[HSE06 ΔSCF] SiO2 on Si0.75Ge0.25(001) pseudomorphic to Si, O atom (bonded to 2 Si at 1.63 to 1.64 Å with an angle of 146°; 2.6 Å from the defect's centre; 4.5 Å into the amorphous SiO2 from the interface) at an O vacancy (charge 0; 3.0 Å into the amorphous SiO2 from the interface) in a stack (remark: atoms' shifts narrowly missed their lab check; one small model of the interface; the alloy is an ordered stand-in): O 1s chemical shift from the average binding energy in the bulk-like region of the amorphous SiO2 in the absence of the defect = -0.23 eV
[r2SCAN ΔSCF] amorphous InGaZnO4 of low density (4.75 g/cm³), O atom (neighbours Zn at 1.83 Å (which has 3 O), Zn at 1.94 Å (4 O), In at 2.03 Å (5 O)), defect-free, quenched sample 2 (remark: not checked against measurements; a learned potential made the glass): O 1s chemical shift in binding energy, referenced to the average of all O sites in the defect-free film = -0.63 eV
[r2SCAN ΔSCF on HSE06 geometries] monoclinic HfO2(001) on amorphous SiO2, O atom (bonded to 1 H at 0.96 Å and 1 Si at 1.64 Å with an angle of 112°; bonded to the added H; 2.0 Å into the amorphous SiO2 from the interface) at interstitial H (charge +1; 2.2 Å into the amorphous SiO2 from the interface) in a stack (remark: atoms' shifts narrowly missed their lab check; one small model of the interface; includes a wider rearrangement of the stack; includes this model's interface dipole): O 1s core-electron binding energy (CEBE) minus its mean inside the monoclinic HfO2 without the defect = 2.18 eV
[r2SCAN ΔSCF] zircon (ZrSiO4), (V_{O} + V_{Zr}) complex, charge -2, atom: O with 2 Si at 1.65 to 1.76 Å and 1 Zr at 2.35 Å, 4.2 Å from the defect (remark: such values missed their lab check): O 1s core-level shift relative to the perfect crystal = 1.04 eV, initial-state contribution to the O 1s core-level shift relative to the perfect crystal = 0.76 eV, ΔEB(O 1s) due to final-state effects (vs. the pristine host) = 0.28 eV